lanthanum platinum arsenide (LaPtAs) (P63/mmc, hexagonal), P_As, 1 in 12
functional: DFT-HSE06
substitutional energy: -0.2 eV

Ag2CdSiS3Te (Cm), (010) surface, 7.9 Å film
functional: DFT-HSE06
calculated lowest direct bandgap: 2.506 eV

Zr2Ir2NiCuAl2 (P-4m2, tetragonal), Ni_Al⁰, 32-atom cell
functional: DFT-PBEsol
electronic density of states near the Fermi level (within about 0.4 eV): 0.658 states/eV per atom

hafnium rhodium carbide (Hf2Rh6C) (Fm-3m, cubic), (111) surface plane, 9.2 Å film
functional: HSE12
electronic density of states near the Fermi level (within about 0.2 eV): 0.542 states/eV per atom

La6Sb5Se (C2/m, monoclinic)
functional: DFT-r2SCAN
cell length a: 7.953 Å
lattice parameter b: 13.77 Å
length of lattice vector c: 7.952 Å

Ag3Sn intermetallic (I4/mmm, tetragonal), (100) surface plane, 6.3 Å film
functional: DFT-HSE06
remark: doubtful: it includes the strain energy of another functional's geometry
E_surf: 0.8 J m-2

Cu2CdSiS2Se2 (Fmm2, orthorhombic), I_Se, 1 in 8
functional: DFT-r2SCAN
cell length a: 8.084 Å
lattice parameter b: 7.966 Å
length of lattice vector c: 10.54 Å
average distance from the impurity site to the 4 nearest atoms: 2.854 Å
relative variation of the volume per atom: 2.563 %

ordered Rb0.8K0.2I (001) (I4/mmm, tetragonal), 18.1 Å film
functional: DFT-HSE06
E_surf: 0.1 J m-2

CePd2Al2In6 intermetallic (C2/m, monoclinic)
functional: DFT-PBEsol
ρ_calc: 7.807 g/cm^3
nearest-neighbor distance averaged over all atoms: 2.670 Å
cell length a: 12.28 Å
lattice parameter b: 4.732 Å
length of lattice vector c: 9.518 Å
cell angle beta (conventional cell): 122.6 degrees

bismuth sulfide (Bi5S7) (C2/m, monoclinic)
functional: r2SCAN+SOC
electronic density of states near the Fermi level (within about 0.4 eV): 0.265 states/eV per atom

sodium rhodium selenide (NaRhSe2) (R-3m, rhombohedral), (11-20) surface plane, 5.7 Å film
functional: DFT-r2SCAN
nearest-neighbor distance averaged over all atoms: 2.571 Å
film thickness (nucleus to nucleus): 4.327 Å
min. internuclear distance: 2.410 Å

SrAuAg intermetallic (Pnma, orthorhombic), Ca_Sr, 1 in 8
functional: HISS
electronic density of states near the Fermi level (within about 0.4 eV): 0.292 states/eV per atom

Y2AlIr3 intermetallic (R-3m, rhombohedral)
functional: MACE-MPA-0 (machine-learned potential)
bulk modulus: 146 GPa

macedonite (PbTiO3), Rh_Pb, 1 in 8
functional: HSEsol
calculated ε(lowest unoccupied) − ε(highest occupied): 2.081 eV
net spin magnetization integrated over the cell: 1 Bohr magnetons
largest single-site spin moment (m_max): 0.836 Bohr magnetons

AgZn2GaSe4 (Pm), Co substituting for Ga, 1 in 4
functional: DFT-r2SCAN
cell length a: 6.737 Å
lattice parameter b: 3.968 Å
length of lattice vector c: 7.103 Å
average distance from the impurity site to the 4 nearest atoms: 2.428 Å
relative variation of the volume per atom: -1.039 %

magnesium silver fluoride (Mg2AgF5) (Cmcm, orthorhombic), O_i⁰, 48-atom cell, from the pure elements
functional: SevenNet-l3i5 (machine-learned potential)
formation enthalpy: 2.5 eV

Ge2Te3 (11-20) (R-3m, rhombohedral), 10.1 Å film
functional: DFT-r2SCAN
work function φ: 4.9 eV

barium scandium tungsten oxide (Ba3Sc2WO9) (P-3m1, trigonal), Va_Ba⁰ (site 1 of 2), 30-atom cell
functional: DFT-r2SCAN
remark: doubtful
net spin magnetization integrated over the cell: 2 Bohr magnetons

Co3PtNi2 (P3m1)
functional: DFT-r2SCAN
heat of formation: 0.0 eV atom⁻¹

FrZnBi, (11-20) film, about 9 Å thick
functional: DFT-r2SCAN
E_vac − E_CBM: 2.5 eV

rubidium indium bromide (Rb2InBr5) (P4/mmm, tetragonal)
functional: PBEsol+D3
remark: doubtful
hole effective mass (harmonic mean over directions): 0.992 m0

hafnium tantalum niobium carbide (Hf2Ta2NbC5) (I4/mmm, tetragonal), (001) surface plane, 11.2 Å film
functional: DFT-r2SCAN
remark: doubtful
work function φ: 3.4 eV

ordered Cd0.5Hg0.5Te (P3m1, trigonal), Sb_Hg, 1 in 9
functional: DFT-r2SCAN
cell length a: 4.662 Å
length of lattice vector c: 7.658 Å
average distance from the impurity site to the 4 nearest atoms: 3.041 Å
relative variation of the volume per atom: 1.802 %

ZrIrCoZn intermetallic (F-43m, cubic)
functional: DFT-HSE06
remark: doubtful: it includes the strain energy of another functional's geometry
heat of formation: -0.5 eV atom⁻¹